Computed values

We ran SevenNet-l3i5 (machine-learned potential) on tetragonal YTi2Ir2 in I4/mmm (remark: doubtful: it relaxed to a cell whose proportions differ from the given one's by over 8%) and found that its atomic volume is 19.6 Å³ per atom.
We ran DFT-PBEsol on tetragonal Hf2ZrTiPd4Ge8 in I4mm and found that its atomic volume is 16.4 Å³ per atom.
We ran DFT-HSE06 on monoclinic Zr2N2O in C2/m and found that its atomic volume is 14.0 Å³ per atom.
When orthorhombic Cs2PdTe2 in Pbam is calculated with DFT-PBEsol, the atomic volume is 36.6 Å³ per atom.
We ran GAM on Ag2HgSnS2Se2 in P1 and found that its atomic volume is 29.1 Å³ per atom.
We ran DFT-PBEsol on Ba2TiMnSe6 in P-3m1 (remark: not the ground state) and found that its atomic volume is 24.2 Å³ per atom.
When In3Ga4Ge2 in P-62m is calculated with DFT-r2SCAN, the atomic volume is 21.3 Å³ per atom.
When TiAuAl in P63/mmc is calculated with EAM (force field) (remark: doubtful: it relaxed to a cell whose proportions differ from the given one's by over 8%), the atomic volume is 17.9 Å³ per atom.
We ran GFN1-xTB (tight binding) on triclinic Al3InGa6P10 in P1 and found that its atomic volume is 22.4 Å³ per atom.
We ran Stillinger-Weber (force field) on orthorhombic Zn5STe4 in Imm2 and found that its atomic volume is 26.5 Å³ per atom.
We ran DFT-r2SCAN on L21 MnRu2Ga (remark: not the ground state) and found that its atomic volume is 13.2 Å³ per atom.
When orthorhombic MgNi2H3 in Cmce is calculated with DFT-r2SCAN, the atomic volume is 7.5 Å³ per atom.